Calculated properties

BeHg2Te3 (Cmc21, #36) by HSE → ΔEf -0.33 eV atom⁻¹
Y4N2STe2 (C2/m, #12) by PET-MAD-S 1.6 (machine-learned potential) → ΔEf -2.00 eV atom⁻¹
Sc3RhNi2Ge3 (Amm2, #38) by AM05 (remark: doubtful: it includes the strain energy of another functional's geometry) → ΔEf -0.89 eV atom⁻¹
Sc6AsP2Sb2Bi (C2/m) by PET-MAD-S 1.6 (machine-learned potential) → ΔEf -1.33 eV atom⁻¹
FeCo5Al6 (Cmmm, #65) by r²SCAN → ΔEf -0.49 eV atom⁻¹
TiCo2P2 (P-3m1, #164) by r²SCAN → ΔEf -0.83 eV atom⁻¹
Cu2SnS3 (Cmc21) by MS1 (remark: doubtful: it includes the strain energy of another functional's geometry) → ΔEf -0.27 eV atom⁻¹ [experiment: Cu2SnS3 (phase not stated): formation enthalpy = -263.79 kJ/mol (298 K, from measured reaction enthalpy plus reference data)]
ZrTi2PdNi3P4 (Pm, #6) by HSE (remark: doubtful: it includes the strain energy of another functional's geometry) → ΔEf -1.04 eV atom⁻¹
Mg2Ga2Al3 (C2/m, #12) by HSE (remark: doubtful: it includes the strain energy of another functional's geometry) → ΔEf -0.06 eV atom⁻¹
NaAcPo2 (R-3m, #166) by SCAN (remark: doubtful: it includes the strain energy of another functional's geometry) → ΔEf -1.22 eV atom⁻¹
Mg12RhIn3 (P4/mmm, #123) by r²SCAN+rVV10 (remark: doubtful: it includes the strain energy of another functional's geometry) → ΔEf -0.14 eV atom⁻¹
Al2GeO5 (Cmcm, #63) by GGA-PBEsol → ΔEf -2.60 eV atom⁻¹
Ta2W3Mo4 (P-3m1, #164) by r²SCAN → ΔEf -0.13 eV atom⁻¹
Ca4PdAg (P4/mcc, #124) by LDA (remark: doubtful: it includes the strain energy of another functional's geometry) → ΔEf -0.36 eV atom⁻¹
MnCo3Al4 (P4/mmm, #123) by PET-OMat-S (machine-learned potential) → ΔEf -0.53 eV atom⁻¹
Ba3Sr (C2/m, #12) by r²SCAN → ΔEf 0.03 eV atom⁻¹